Calculated properties

Crystal & Symmetry & observed & Theory & Result \\
\hline
monoclinic MgSc$_8$(SH)$_6$S$_{10}$ & C2 & - & DFT (r2SCAN) & mean atomic volume 20.0 Å^3/atom \\
tetragonal Ca$_2$ScO$_3$ & I4/mmm & - & DFT (r2SCAN) & K$_0$ 135 GPa \\
orthorhombic Bi$_2$Se$_3$ & Cmcm & Bi2Se3 (tetradymite type, R-3m): band gap = 0.28 eV & r2SCAN+rVV10 & theoretical minimum direct band gap 0.59 eV \\
tetragonal MnSi$_2$ & I4/mmm & MnSi2 (tetragonal): density = 5.24 g/cm³ & DFT (r2SCAN) & ρ 5.29 g/cc; E$_{hull}$ (compound itself excluded from the hull) 39 meV/atom; cohesive energy per atom 4.39 eV/atom; density of states at the Fermi level 0.17 per eV per atom \\